DFT results

Q: What does SOGGA give for BaScSb (space group P4/nmm)?
A: The density of states within about 0.2 eV of the Fermi level is 1.458 states/eV per atom.